Ba<sub>2</sub>Sb (110) surface (space group I4/mmm), terminated by half a plane of Ba over BaSb
functional: r2SCAN+rVV10
perpendicular relaxation of the outermost barium atoms away from the slab's central plane: 0.07 Å

LaRhAl<sub>6</sub> (001) surface (space group P4/mmm), terminated by half a plane of La over Al
functional: r2SCAN
perpendicular relaxation of the outermost lanthanum atoms away from the slab's central plane: -0.39 Å

Ta<sub>2</sub>VF<sub>12</sub> (001) surface (space group P-1), terminated by F over F, F and Ta
functional: r2SCAN+U+rVV10
perpendicular relaxation of the outermost fluorine atoms away from the slab's central plane: 0.01 Å

L10 NiCu (101) surface, terminated by NiCu over NiCu
functional: r2SCAN
perpendicular relaxation of the outermost nickel atoms away from the slab's central plane: -0.04 Å
perpendicular relaxation of the outermost copper atoms away from the slab's central plane: 0.01 Å

Sn<sub>4</sub>Te<sub>5</sub> (01-11) surface (space group P-3m1), terminated by Te over Sn, Sn, Te, Te and Te
functional: r2SCAN+rVV10
perpendicular relaxation of the outermost tellurium atoms away from the slab's central plane: -0.30 Å

EuRu<sub>2</sub>Si<sub>2</sub> (103) surface (space group I4/mmm), terminated by Ru over Si
functional: r2SCAN
perpendicular relaxation of the outermost ruthenium atoms away from the slab's central plane: -0.13 Å

HfTiO4 (space group P-1), (001) surface, ending in O over O and Hf
functional: r2SCAN
perpendicular relaxation of the outermost oxygen atoms away from the slab's central plane: -0.03 Å

Li<sub>2</sub>CuO<sub>2</sub> (001) surface (space group C2/m), terminated by Li over O
functional: r2SCAN
perpendicular relaxation of the outermost lithium atoms away from the slab's central plane: -0.04 Å

L21 TmAu<sub>2</sub>In (110) surface, terminated by TmAu<sub>2</sub>In over TmAu<sub>2</sub>In
functional: r2SCAN
perpendicular relaxation of the outermost gold atoms away from the slab's central plane: 0.02 Å
perpendicular relaxation of the outermost thulium atoms away from the slab's central plane: -0.07 Å
perpendicular relaxation of the outermost indium atoms away from the slab's central plane: 0.14 Å

monoclinic caesium hydrogen sulfate, (100)-oriented surface, outermost layer O, subsurface O and Cs
functional: r2SCAN
perpendicular relaxation of the outermost oxygen atoms away from the slab's central plane: -0.06 Å

ScNi<sub>5</sub> (10-11) surface (space group P6/mmm), terminated by half a plane of Ni over Ni and ScNi<sub>2</sub>
functional: r2SCAN
perpendicular relaxation of the outermost nickel atoms away from the slab's central plane: -0.06 Å

Ti2Ta2C3 (space group C2/m), (100) surface, ending in half a plane of C over Ta
functional: r2SCAN
perpendicular relaxation of the outermost carbon atoms away from the slab's central plane: -0.16 Å

ordered Hg<sub>0.2</sub>Cd<sub>0.8</sub>O (110) surface (space group I4/m), terminated by half a plane of HgO over CdO
functional: r2SCAN
perpendicular relaxation of the outermost oxygen atoms away from the slab's central plane: -0.09 Å
perpendicular relaxation of the outermost mercury atoms away from the slab's central plane: 0.02 Å

TiCr<sub>2</sub> (311) surface (space group Fd-3m), terminated by half a plane of Cr over Ti
functional: r2SCAN
perpendicular relaxation of the outermost chromium atoms away from the slab's central plane: -0.21 Å

Sc<sub>2</sub>RuZn<sub>3</sub> (10-11) surface (space group R-3m), terminated by half a plane of Zn over Sc
functional: r2SCAN
perpendicular relaxation of the outermost zinc atoms away from the slab's central plane: -0.04 Å

HfNb<sub>2</sub>C<sub>3</sub> (10-12) surface (space group P-3m1), terminated by HfNb<sub>2</sub>C<sub>3</sub> over HfNb<sub>2</sub>C<sub>3</sub>
functional: r2SCAN
perpendicular relaxation of the outermost niobium atoms away from the slab's central plane: -0.16 Å
perpendicular relaxation of the outermost carbon atoms away from the slab's central plane: 0.02 Å
perpendicular relaxation of the outermost hafnium atoms away from the slab's central plane: -0.04 Å

Y<sub>3</sub>PTe<sub>2</sub> (131) surface (space group C2/m), terminated by Y over YPTe<sub>2</sub>
functional: r2SCAN+rVV10
perpendicular relaxation of the outermost yttrium atoms away from the slab's central plane: -0.37 Å

NiBi (001) surface (space group Cmcm), terminated by NiBi over NiBi
functional: r2SCAN
perpendicular relaxation of the outermost nickel atoms away from the slab's central plane: -0.29 Å
perpendicular relaxation of the outermost bismuth atoms away from the slab's central plane: 0.04 Å

C16 Zr<sub>2</sub>Fe (110) surface, terminated by half a plane of Zr over Zr
functional: r2SCAN
perpendicular relaxation of the outermost zirconium atoms away from the slab's central plane: -0.42 Å

MgCd4O5 (space group I-4), (110) surface, ending in half a plane of O over Cd and O
functional: r2SCAN
perpendicular relaxation of the outermost oxygen atoms away from the slab's central plane: -0.22 Å

Er<sub>2</sub>Rh<sub>3</sub>Si (0001) surface (space group R-3m), terminated by half a plane of Si over Er
functional: r2SCAN
perpendicular relaxation of the outermost silicon atoms away from the slab's central plane: -0.17 Å

Zn<sub>3</sub>InGaO<sub>6</sub> (11-20) surface (space group R3m), terminated by Zn<sub>3</sub>InGaO<sub>6</sub> over Zn<sub>3</sub>InGaO<sub>6</sub>
functional: r2SCAN
perpendicular relaxation of the outermost gallium atoms away from the slab's central plane: -0.10 Å
perpendicular relaxation of the outermost indium atoms away from the slab's central plane: -0.13 Å

θ-Al<sub>2</sub>O<sub>3</sub> (001) surface (space group C2/m), terminated by O over Al
functional: r2SCAN
perpendicular relaxation of the outermost oxygen atoms away from the slab's central plane: -0.17 Å

CrH<sub>16</sub>C<sub>8</sub>O<sub>2</sub>Br<sub>2</sub> (011) surface (space group P-1), terminated by H over 2 H, C, HC (out of H<sub>2</sub>C), HC, half a plane of H, C, H, O, H (out of H<sub>2</sub>C) and Br
functional: r2SCAN+rVV10
perpendicular relaxation of the outermost hydrogen atoms away from the slab's central plane: -0.01 Å